First-principles data

GGA-PBEsol run on Al3Au2HfPtZr2 (space group #38) finished: formation energy = -0.83 eV/atom
r²SCAN run on Li2Ti6O13 (space group C2/m), Ta substituting for Ti (site 2 of 3), 1 in 12 finished: substitution energy = 1.19 eV
HSE run on As7Ga6In (space group #44), antimony replacing arsenic (site 4 of 4), 1 in 14 (remark: doubtful: it includes the strain energy of another functional's geometry) finished: substitution energy = 0.56 eV
r²SCAN run on Al4La2NiPt3 (space group #115), neutral native platinum interstitial, 30-atom cell finished: largest shift of a host atom = 2.458 Å
HSE run on Nb2Ru5Ti3 (space group #2), hafnium replacing niobium, 1 in 6 finished: substitution energy = -1.22 eV
EAM (force field) run on CoFe3Ni12 (space group #123) finished: bulk modulus = 165 GPa
BLYP+D3(BJ) run on LaFI2 (space group P63/mmc), sheet, 1 layer finished: cleavage energy = 0.51 J/m2
HSE run on Be3S2Te2Zn (space group #35) finished: mean electron effective mass = 0.33 m_e